Computed values

According to PBE+D3(BJ), ordered In0.25Ga0.75Se in No. 156 has a cell parameter a of 3.833 Å, a c lattice constant of 16.19 Å, a mass density of 5.159 g/cm3 and a mean nearest-neighbour (NN) spacing of 2.517 Å.
According to DFT-PBE, InGaScAlSe6 in Cm (remark: doubtful) has a hole effective mass (harmonic mean over directions) of 0.649 m_0.
According to DFT-PBEsol, W2MoSi6 in C2/m (+1% biaxial strain in the (010) plane, other dimensions held) (remark: without LO-TO splitting) has a top zone-centre optical mode of 428 cm⁻¹.
According to DFT-HSE06, ordered Ge0.25Si0.75 in No. 156 (+2% isotropic strain within the (10-10) plane) has a computed direct gap Eg,dir of 1.162 eV.
According to DFT-PBEsol, PbSiS4 in I-4 (at 1.5 GPa) has a cell parameter a of 5.381 Å, a c lattice constant of 9.691 Å, a mass density of 4.303 g/cm3, a mean nearest-neighbour (NN) spacing of 2.187 Å, a minimum first-shell coordination distance d_min of Pb of 2.525 Å and a longest Pb–X distance (X = first-shell neighbor) of 2.525 Å.
At the DFT-PBEsol level, LiAuIn2Se4 in I-4 shows an electron effective mass m* of 0.05 m_0.
At the DFT-PBE level, K2TaNbO6 in No. 99 (+1% isotropic strain within the (001) plane) shows a V/N of 13.3 Å^3/atom.
At the DFT (LDA) level, Sb4AlGaN3P3 in No. 156 shows a mass density of 4.801 g/cm3, a mean nearest-neighbour (NN) spacing of 2.220 Å, a cell parameter a of 3.587 Å, a c lattice constant of 44.61 Å and a mean distance between the Sb site and its first-shell neighbors of 2.531 Å.